First-principles data

a 5-atom iron nucleus on the clean GaN(10-10) surface (minimum-energy surface-parallel geometry) was studied in r²SCAN+rVV10, where its shortest Fe-Fe bond length in the cluster equals 2.30 Å, its distance to the nearest surface N atom equals 1.89 Å, its total Bader charge of the cluster equals 1.45 e, its μ_spin(cluster), Hirshfeld equals 16.4 Bohr magnetons and its adhesion energy from a single-point free-cluster reference at the supported geometry (positive if bound) equals 10.03 eV.